According to transition-state theory on r2SCAN+rVV10, bis(cyclopentadienyl)dihydridomolybdenum adsorbed on a full inhibitor layer of aniline (bound by aniline → C6H6N* + ½ H2; 2.0 per nm²) on clean W(110) surface (A = 1.48 nm², P = 10 Pa) (remark: not checked against measurements; with estimated vibrations) has a log10 of the equilibrium fractional coverage by the intact molecule, ignoring reactions (250 °C) of -0.1. According to transition-state theory on optB88-vdW//r2SCAN+rVV10, RuO4 adsorbed on a full inhibitor layer of acetylacetone (enol) (bound by Hacac → C5H7O2* + ½ H2; 3.4 per nm²) on pristine (100) surface of TiN (A = 1.78 nm², P = 10 Pa) (remark: not checked against measurements; each molecule is taken to wait as the bound ion; it binds more strongly between the inhibitors; its electronic state is in doubt; the adsorbed precursor is ionized, so this holds only at about one per cell; with estimated vibrations) has a log10 of the equilibrium fractional coverage by the intact molecule, ignoring reactions (250 °C) of 0.0. At the transition-state theory on rev-vdW-DF2//r2SCAN+rVV10 level, HfCl4 adsorbed on a full inhibitor layer of butylamine (bound by BuNH2 + OH* → C4H10N* + H2O; 4.2 per nm²), less one molecule per cell, on non-crystalline HfO<sub>2</sub> with 6.7 surface OH groups per square nanometer (A = 1.19 nm², P = 10 Pa) (remark: not checked against measurements; one patch of a glass that a learned potential made; with estimated vibrations) shows a log10 of the equilibrium fractional coverage by the intact molecule, ignoring reactions (250 °C) of 0.0. At the transition-state theory on ωB97M-V//r2SCAN+rVV10 level, ZrCl4 adsorbed on a full inhibitor layer of (dimethylamino)trimethylsilane (bound by SiMe3(NMe2) + H* → SiC3H9* + C2H7N; 2.8 per nm²) on non-crystalline SiO<sub>2</sub> with 4.1 surface OH groups per square nanometer (A = 1.45 nm², P = 10 Pa) (remark: not checked against measurements; one patch of a glass that a learned potential made; the slab has a lower form; with estimated vibrations) shows a log10 of the equilibrium fractional coverage by the intact molecule, ignoring reactions (250 °C) of -7.0. According to transition-state theory on r2SCAN+rVV10, benzotriazole adsorbed on clean Cu(111) surface (A = 0.88 nm², P = 10 Pa) has a log10 of the equilibrium fractional coverage by the intact molecule, ignoring reactions (250 °C) of -3.4. According to transition-state theory on optB88-vdW//r2SCAN+rVV10, HfCl4 adsorbed on amorphous Si<sub>3</sub>N<sub>4</sub> surface with 4.3 NH<sub>2</sub> nm⁻² and 4.3 NH nm⁻² (A = 1.16 nm², P = 10 Pa) (remark: not checked against measurements; one patch of a glass that a learned potential made; the slab has a lower form) has a log10 of the equilibrium fractional coverage by the intact molecule, ignoring reactions (250 °C) of 0.0. According to transition-state theory on rev-vdW-DF2//r2SCAN+rVV10, trichloro(cyclopentadienyl)hafnium adsorbed on a full inhibitor layer of butanethiol (bound by BuSH → C4H9S* + ½ H2; 5.7 per nm²), less one molecule per cell, on bare Ru(0001) (1.57 nm² cell, gas at 10 Pa) (remark: not checked against measurements; with estimated vibrations) has a log10 of the equilibrium fractional coverage by the intact molecule, ignoring reactions (250 °C) of -10.3. According to transition-state theory on rev-vdW-DF2//r2SCAN+rVV10, MoCl5 adsorbed on a full inhibitor layer of dichlorodimethylsilane (bound by SiMe2Cl2 + H* → SiC2H6Cl* + HCl; 3.6 per nm²) on non-crystalline Al<sub>2</sub>O<sub>3</sub> with 7.2 surface OH groups per square nanometer (A = 1.11 nm², P = 10 Pa) (remark: not checked against measurements; one patch of a glass that a learned potential made; the slab has a lower form; with estimated vibrations) has a log10 of the equilibrium fractional coverage by the intact molecule, ignoring reactions (400 °C) of -10.1.